Simulation summary

## C6H7NO3 (P21/m), at 6 GPa
HLE17 results
remark: doubtful
hole conductivity effective mass (directional harmonic mean): 2.083 m0

## C18H14O2S2 (P-1), 1 GPa
r²SCAN+D3(BJ)-ATM results
hole conductivity effective mass (directional harmonic mean): 1.442 m0

## As4SnS8 (F-43m), 4.5 GPa
GGA-PBEsol results
hole conductivity effective mass (directional harmonic mean): 0.641 m0
median energy of optical excitations: 3.547 eV

## PdO2F2 (P-1)
r²SCAN+D3(BJ) results
remark: doubtful
hole conductivity effective mass (directional harmonic mean): 3.619 m0

## SrMoS4 (I41/amd), +4.5% biaxial strain in the (001) plane, other dimensions held
GLLB-SC results
hole conductivity effective mass (directional harmonic mean): 2.498 m0

## CdAl2Te4 (P-42m)
DFT-LDA results
hole conductivity effective mass (directional harmonic mean): 0.551 m0
arithmetic mean of the Voigt and Reuss shear moduli: 17.97 GPa
Hill Young's modulus E_H: 46.43 GPa
elastic stiffness coefficient c11: 54.97 GPa
elastic stiffness coefficient c12: 37.71 GPa

## lithium uranate (Cmmm)
r²SCAN+D3(BJ) results
hole conductivity effective mass (directional harmonic mean): 2.583 m0

## PInO3 (Pnma)
r²SCAN results
hole conductivity effective mass (directional harmonic mean): 2.091 m0
arithmetic mean of the Voigt and Reuss shear moduli: 56.46 GPa
Hill Young's modulus E_H: 145.5 GPa
VRH Poisson's ratio: 0.288
longitudinal wave speed c_L in a polycrystal: 5.979 km s⁻¹

## barium zirconium titanium oxide (Ba3ZrTi2O9) (Amm2), (001)-plane biaxial strain: +0.5%
LAK results
remark: doubtful
hole conductivity effective mass (directional harmonic mean): 1.445 m0

## rubidium thallium bromide (Rb2TlBr3) (Immm)
mBEEF results
remark: doubtful
hole conductivity effective mass (directional harmonic mean): 1.290 m0

## alpha-silicon nitride (P31c), +5.4% shear, axes [0001] and [11-20]
GGA-PBEsol results
remark: doubtful
hole conductivity effective mass (directional harmonic mean): 1.357 m0

## B6As5Sb (Cm), on the lattice of B6P5Sb
GFN1-xTB (tight binding) results
hole conductivity effective mass (directional harmonic mean): 0.213 m0

## Al5PAs3Sb (Imm2)
r²SCAN results
remark: doubtful
hole conductivity effective mass (directional harmonic mean): 0.298 m0

## C20H16Br2 (P-1), +1.6% biaxial strain in (001), no Poisson relaxation
r²SCAN+D3(BJ) results
remark: doubtful
hole conductivity effective mass (directional harmonic mean): 5.841 m0

## ZrYNO2 (I2_12_12_1), 12 GPa
GGA-PBEsol results
hole conductivity effective mass (directional harmonic mean): 1.051 m0

## SrAsP2 (P-1)
TASK results
hole conductivity effective mass (directional harmonic mean): 0.556 m0

## CH3Cl (P21/c)
r²SCAN+D3(BJ) results
hole conductivity effective mass (directional harmonic mean): 2.703 m0

## KAuCl4 (P21/c)
r²SCAN results
remark: doubtful
hole conductivity effective mass (directional harmonic mean): 2.955 m0

## lutetium scandium aluminum oxide (Lu2ScAlO6) (C2/m), uniaxial strain ∥ [010]: +1.5%
r²SCAN results
hole conductivity effective mass (directional harmonic mean): 1.359 m0
strain energy: 2.101 meV atom⁻¹
σ_uniaxial (tensile > 0): 4.002 GPa

## Ag2CO3 (P21/m), +1.5% uniaxial strain along [100], other dimensions held
BEEF-vdW results
remark: doubtful
hole conductivity effective mass (directional harmonic mean): 1.286 m0

## cadmium telluride
r²SCAN results
hole conductivity effective mass (directional harmonic mean): 0.206 m0
arithmetic mean of the Voigt and Reuss shear moduli: 14.15 GPa
Hill Young's modulus E_H: 38.05 GPa
elastic stiffness coefficient c11: 51.89 GPa
elastic stiffness coefficient c12: 35.06 GPa
observed: hole mass = 0.63 m_e (zincblende, 300 K), shear modulus = 13.9 GPa (polycrystal), Young's modulus = 38.4 GPa, C11 = 53.3 GPa (single crystal, 293 K, ultrasonic), C12 = 38.4 GPa (zincblende, 77 K)

## CO2-III (Cmce), at 2 GPa
rev-vdW-DF2 results
hole conductivity effective mass (directional harmonic mean): 2.490 m0

## SrK2Sb2O7 (I4/mmm)
GGA-PBEsol results
hole conductivity effective mass (directional harmonic mean): 2.084 m0
arithmetic mean of the Voigt and Reuss shear moduli: 54.51 GPa
Hill Young's modulus E_H: 137.1 GPa
elastic stiffness coefficient c11: 241.5 GPa
elastic stiffness coefficient c12: 43.47 GPa

## gallium tantalate (P1)
r²SCAN results
remark: doubtful
hole conductivity effective mass (directional harmonic mean): 3.536 m0